crystal, system, theory, remark, result
zinc-blende GaAs, "sulfur-copper pair (S_As–Cu_Ga), charge -1, atom: Cu with 1 S at 2.35 Å and 3 As at 2.37 Å, part of the defect", r2SCAN, -, ground-state partial charge on copper from Bader analysis 0.27 e
gaseous AsCl2(NEt2), name: dichloro(diethylamino)arsine, G0W0@ωB97X-D3(BJ)//ωB97X-D3(BJ), -, "binding energy of occupied level 7, counted from the highest, with levels of like energy grouped 12.9 eV; binding energy of occupied level 8, counted from the highest, with levels of like energy grouped 13.4 eV; binding energy of occupied level 9, counted from the highest, with levels of like energy grouped 13.8 eV; binding energy of occupied level 10, counted from the highest, with levels of like energy grouped 14.0 eV; binding energy of occupied level 11, counted from the highest, with levels of like energy grouped 14.9 eV; binding energy of occupied level 12, counted from the highest, with levels of like energy grouped 14.9 eV"
GaF3 (01-12) facet at its site of sixfold coordination, "reaction Ga* + 3 F* + Zn(C2H5)2(g) → Ga vacancy + GaF2(C2H5)(g) + ZnF(C2H5)(g) at a top Ga atom (originally bonded to 6 F), 2.01 nm² supercell", RPBE//r2SCAN+rVV10, r2SCAN+rVV10 missed its lab check on which materials etch, overall reaction energy per removed atom 1.33 eV
"initially bare 4H-SiC(11-20), after adsorbing 7.5 I per nm²", "reaction I(g) → I(surface), 1.07 nm² cell", rev-vdW-DF2//r2SCAN+rVV10, r2SCAN+rVV10 missed its lab check on metals, "coverage-averaged reaction energy, 0 → this coverage -2.24 eV"